{"compound": "Co6SiGe2", "space_group": "P-62m", "method": "HSE", "electronic density of states near the Fermi level (within about 0.2 eV) [states/eV per atom]": 0.285, "degree of spin polarisation around EF [%]": -8.37, "maximum spin magnetic moment on a single atom [Bohr magnetons]": 1.901}